DFT results

* Y3Si5 on a Si(111) substrate: DFT (r2SCAN) interfacial energy γ 0.236 J m-2
* NiSi2 on AlGaSb2(001): DFT (r2SCAN) interfacial energy γ 0.847 J m-2